Calculated properties

GaInCd3GeO8 in Cm, monoclinic by DFT-PBEsol (remark: doubtful: it includes the strain energy of another functional's geometry) → energy of mixing from Cd3In2GeO8 and Cd3Ga2GeO8 in the Cm structure 18.92 meV/atom